* NbWMo3 [Fmm2], biaxial ε∥ = +1%, (001) plane: MACE-MPA-0 (machine-learned potential) energy relative to the unstrained cell 4.218 meV/atom, mean in-plane stress, positive in tension 4.087 GPa
* RuFe3C4 [R3], sheared by +1.12% between the [11-20] and [1-100] axes: DFT-PBEsol energy relative to the unstrained cell 0.479 meV/atom, shear stress 1.548 GPa